First-principles data

ωB97M-V/SMD//B3LYP-D4 gives the first transition state in the aqueous cleavage of the Ta-N bond of TaO(OH)2-NHTaO(OH)2 (a cluster model of the oxidised surface of a nitride of Ta) by HF (3 further explicit waters, etchant at 1 mol/L, a path on which the metal first binds the new group; at this point: Ta-F forms and H transfer) a WBI(Ta–N_leaving) of 0.44 and a WBI of the forming Ta–F bond of 0.06.
HSE06 gives substitutional As_Si near the interface of Si4O5N2 with an Si(001) substrate (1.6 Å deep in the a-Si4O5N2 layer measured from interface 2, bonded to 1 N and 3 O) (remark: one site in one model; includes a wider rearrangement of the stack; this method missed its lab check) a vertical (Franck–Condon) transition level from charge state -1 to 0, above EV of Si of 0.69 eV, a reorganization energy in the final charge state, q = -1 → 0 of 0.42 eV and a configuration coordinate displacement ΔQ for the 0/-1 transition of 2.7 amu^½ Å.
HSE06-D3(BJ) on r2SCAN+rVV10 geometries predicts that one Br atom on suspended graphene containing a double vacancy with its 4 rim C atoms replaced by N (at its landing spot on the sheet) has a total spin moment Ms of 1 μB.
HSE06+D3(BJ)//r2SCAN+rVV10 predicts that W_6 cluster on the clean m-WO3(001) surface (most stable configuration found, no reaction with the surface) (remark: the same calculation in r2SCAN+rVV10 missed its lab check; includes a change of depth between the clusters; rests on an intact structure that is metastable against reacting with the surface) has a binding energy relative to separate adsorbed clusters of 4 and 2 atoms (positive if bound) of 1.73 eV.
r2SCAN with semicore states predicts that a Zn atom (bonded to 4 O at 1.89 to 2.03 Å) (the higher in coupling of 2 such) in amorphous In-Zn oxide (In:Zn = 1:2) (defect-free, quenched sample 7) (remark: such values missed their lab check; a learned potential made the glass; the sign means little, as η is near 1) has a ⁶⁷Zn quadrupolar coupling constant C_Q of 16.6 MHz.
r2SCAN+rVV10 gives a single adatom of Co on Al(111) with one quarter of its top-layer sites taken by Bi (remark: the adatom is metastable, as it's lower once it enters or rearranges the surface; the adatom is partly embedded, or the surface buckles under it; the added element's arrangement is assumed) an energy change on exchange with a surface atom of -0.657 eV.
HISS predicts that Si dangling-bond defect of the Si_2O≡Si type near the interface of HfO2 on Si(001) (0.4 Å into the Si from interface 1, the upper (001) face of Si against HfO2, total charge 0, reaction: Si-H + H′2 → Si-H′ + HH′) (remark: one path at one site in one model; the products have a lower arrangement; the same calculation in HSE06 missed its lab check) has an energy of the final state with respect to the neutral passivated site alone and a free H2 molecule of 0.38 eV.
LDA on r2SCAN+rVV10 geometries gives a shorted capacitor of polar (Pca21) Hf0.5Zr0.5O2 (001) between Rh(111) electrodes (8 cation planes thick, ordered alloy, fcc Rh strained to fit the film, abrupt single-domain model, polarization counted from cubic fluorite) (remark: not checked against measurements; the electrode is strained by up to 5.4%) an out-of-plane electric field in the film (negative when opposite to the polarization) of 3.0 MV/cm.
optB88-vdW on rev-vdW-DF2 geometries predicts that an ordered monolayer of the thiol C12H23F3S (R-SH → RS* + H*, R = 12,12,12-trifluorododecyl, H* on a surface anion) on clean rutile TiO2(110) slab (3.92 molecules/nm², 3 per cell) (remark: this kind of calculation missed its lab check; sensitive to the slab's thickness; such changes were mostly too negative; not every molecule is bonded to the surface; protons moved, so the layer isn't quite the equation's product) has a Φ_coated − Φ_uncoated (step in E_vac at zero band bending) of 1.27 eV.
r2SCAN-D4/SMD//B3LYP-D4 predicts that the aqueous cleavage of the Ge-O bond of Ge(OH)-OGeOH (a cluster model of GeO) by acid hydrolysis with H3O⁺ (3 further explicit waters, etchant at 1 mol/L, associative path) (remark: this method missed its lab check) has a ΔG‡ at 25 °C (maximum rise in G from the reactants or any prior minimum) of 36.8 kJ mol⁻¹ and a log10 of the per-bond transition state theory rate in s⁻¹ at 25 °C in 1 M etchant of 6.3.
r2SCAN predicts that cleavage through a sheet of Ru on Cu sites in the (111) plane of Cu in Fm-3m (18.09 Ru per nm² or 1 per primitive cell of the plane, neutral cell, cut between atomic planes 2.06 Å apart) has an unrelaxed W_sep at large separation of 3.663 J/m².
DD-r2SCAN predicts that interstitial Au (Au_i) in sapphire (Al2O3) (most stable geometry for each charge state) (remark: not checked against measurements) has a relaxation volume for q = +1, EF at the VBM of 23.5 Å³, a relaxation volume for q = +1, EF at the CBM of 31.5 Å³, a slope of defect formation energy vs. (001) biaxial tensile strain, charge state +1, Fermi level at VBM of -406 meV/%, a strain derivative of the defect formation energy for uniaxial stress along [100] (tensile strain positive), charge state +1, EF at the VBM, minimum over defect orientations of -173 meV/% and an upper limit over orientations of the formation energy vs. tensile strain slope, uniaxial stress along [100], charge +1, Fermi energy at the valence band edge of -126 meV/%.
r2SCAN on HSE06 geometries predicts that the Cl-Ga pair (Cl_O–Ga_Zr) in monoclinic ZrO2 in P21/c (charge +1, spin 1/2, on the O site with 3 Zr at a mean 2.09 Å, about C1 symmetry, nucleus: Zr with 7 O at 2.05 to 2.30 Å, 2.05 Å from the atom with the most spin) (remark: this charge is never the stable one; the isotropic part lacks core polarization; in a test radical the isotropic part was over 25% off the all-electron value) has a Zr-91 spin-dipolar hyperfine constant A_dip (A∥ = A_iso + 2A_dip) of -0.63 MHz.
LC-ωPBE-D3(BJ)/SMD//B3LYP-D4 with no outer waters predicts that the aqueous conversion of [RuO(SO4)(H2O)4] (octahedral, triplet, ligand bound by 1 sulfuryl O) to [RuO(SO4)(H2O)3] (octahedral, triplet, ligand bound by 2 sulfuryl O) (balanced by liquid water; ligand, in any protonation state: sulfate) (remark: not checked against measurements) has a standard Gibbs free energy change at 25 °C of 9.6 kJ mol⁻¹.
PBEsol on HSE06 geometries gives Li on Ga's site next to Si on Ga's site in wurtzite GaN in P63mc (charge 0, spin 1/2, about Cs symmetry, nucleus: Li with 3 N at 1.95 to 2.02 Å, part of the defect, 2.47 Å from the atom with the most spin) a ⁷Li Fermi contact coupling A_iso of -2.65 MHz, a ⁷Li dipolar hyperfine coupling T (A∥ = a_iso + 2T) of 1.47 MHz, a nuclear quadrupole coupling constant of lithium-7 of -0.32 MHz and a spin-up minus spin-down electron count in the atom's Voronoi cell of 0.017 electrons.
r2SCAN+rVV10 gives SnS-type Pb2SeTe monolayer, PbSe side up and PbTe side down (coherent polarization switching at fixed lattice, s = path length over all atoms) (remark: not checked against measurements) an E(s = 0.46 Å) − E_initial of 4.0 meV per 4-atom cell, an E(s = 0.52 Å) − E_initial of 1.8 meV per 4-atom cell and an E(s = 0.6 Å) − E_initial of 0.0 meV per 4-atom cell.
r2SCAN+rVV10 predicts that the reaction Si-O + NH3 → Si-NH2 + H-O of one molecule with one Si-O bond in glassy ZrSiO4 (at one 1.68 Å bond picked for a low product, with the attacked Si bonded to 4 O, and the leaving O to 1 Si and 2 Zr at angles of 101° and 129° to the bond, in the product) (remark: a learned potential made the glass; other bonds change too) has a d(Si–O) between the attacked and leaving atoms of 3.07 Å, a Si–N_mol distance at the attacked Si of 1.75 Å, a separation of the migrating hydrogen from the molecule-derived nitrogen of 5.39 Å and an internuclear distance r from the migrating H to the leaving-group O of 0.99 Å.
CCSD(T)//ωB97X-D3(BJ) predicts that the gas-phase dissociative ionization e⁻ + TiCpF2 → TiF2 + Cp⁺ + 2 e⁻ (remark: not checked against measurements) has a 0 K thermochemical limit for the reaction of 12.78 eV.
r2SCAN gives an O atom (bonded to 3 Ga; 2.79 Å from the defect) at an O vacancy (charge +2; the missing O was bonded to 1 In and 2 Ga; nearest metals Ga at 2.6 Å, In at 2.6 Å, Ga at 2.8 Å, Ga at 3.0 Å and Ga at 3.2 Å) in amorphous InGaZnO_x (In/Ga/Zn molar ratio 1/4/1) (remark: not checked against measurements; a learned potential made the glass; without the cell's charged background, about 0.2 eV higher per unit of positive charge; with the core hole its sign may differ) an initial-state O 1s core-level binding energy shift relative to the O average in the defect-free film of -0.40 eV and an initial-state chemical shift of the O 1s XPS binding energy from the same atom's defect-free value of 0.25 eV.
r2SCAN molecular dynamics gives one impact of a neutral 50 eV Ar atom on clean β-Si3N4 (0001) surface after reconstruction (impact along the surface normal, aimed at 0.1 Å from the centre of the broadest gap between the top-lying atoms, b = 0.24 Å relative to N 1.7 Å below the top and b = 1.54 Å relative to Si 1.9 Å below the top, slab at 0 K, at the peak of the force on the projectile) (remark: one trajectory, not a mean) a projectile force F_proj of 28.9 eV/Å, a d(projectile–nearest N) of 1.59 Å and a projectile's kinetic energy of 35.46 eV.
harmonic transition-state theory on r2SCAN+rVV10//rev-vdW-DF2 predicts that the surface reaction Al(C2H5)2(ads) + RuCl4(ads) → Al(C2H5)2Cl(ads) + RuCl3(ads) on Al/Ru-terminated RuAl(110) (remark: the same calculation in rev-vdW-DF2 missed its lab check on barriers; the slab's lower magnetic state isn't used) has a log10 of the forward reaction rate per site in s⁻¹ at unit coverages and 200 °C of 8.1, a log10 of the forward reaction rate per site in s⁻¹ at unit coverages and 300 °C of 8.9, a log10 of the forward reaction rate per site in s⁻¹ at unit coverages and 400 °C of 9.5 and a log10 of the reverse reaction rate per site in s⁻¹ at unit coverages and 300 °C of 10.1.
optB86b-vdW on r2SCAN geometries gives Pt migration by the vacancy mechanism in Ni2Al3 in P-3m1 (on Al's site, paired with a vacancy of Al) (remark: not checked against measurements; the host rearranges differently round the pair and the lone vacancy; in the lowest pair an atom of Ni has filled the Al vacancy and left its own site empty) a vacancy–solute binding energy, positive for attraction of 0.53 eV.
CCSD(T)//ωB97X-D3(BJ) predicts that RuF5 + Al(C2H5)3 → Ru(C2H5)F4 + Al(C2H5)2F (gas-phase ligand exchange) (remark: not checked against measurements) has a heat of reaction ΔH at 298 K of -354.0 kJ mol⁻¹.
rev-vdW-DF2 predicts that Mg_Sc in ScSi(010) (Sc-terminated, top-plane site) (setting with b > a > c) (remark: this method missed its lab check on pure metals) has an E_f(Mg_Sc) with respect to solid Mg and Sc of 1.18 eV.